Simulation summary

Compound, System, Theory, Remark, Atom-projected weight of V at the conduction band edge E_C [%], Energy of the minority-spin conduction band edge relative to the majority-spin edge [eV]
C2/m β-Ga₂O₃ with 8.33% V-for-Ga substitution (3.2×10²¹ dopants per cm³), "periodic array of neutral dopants, site beside 6 O, at the undoped r2SCAN lattice, no spin-orbit coupling", r²SCAN, not checked against measurements, 3.1, 0.030
β-Ga2O3 (C2/m) with V on 1.67% of the Ga sites (6.3×10²⁰ cm⁻³), "periodic array of neutral dopants, site beside 6 O, at the undoped r2SCAN lattice, no spin-orbit coupling", r²SCAN, not checked against measurements, 0.5, 0.006
ZnO (space group P63mc) doped with 2.6×10²¹ cm⁻³ V (6.25% of the Zn sublattice), "periodic array of neutral dopants, at the undoped r2SCAN lattice, no spin-orbit coupling", LAK on r²SCAN geometries, not checked against measurements, 2.1, 0.034